r²SCAN gives Ga7AlAs2Sb6 (space group Pm) (+0.8% biaxial strain in the (001) plane) a volume of 27.6 Å³ per atom.
AM05 predicts that ScHfFeGe2 (space group C2/m, monoclinic) (remark: doubtful: it includes the strain energy of another functional's geometry) has a formation energy of -0.70 eV per atom.
TM gives Pt4Zn3Al (space group I4/mmm, tetragonal) a formation energy of -0.69 eV per atom.
In the lab, SrNbNO2 (perovskite) shows an optical gap of 1.8 eV. vdW-DF gives SrNbNO2 (space group P4mm, tetragonal) a computed band gap of 1.91 eV.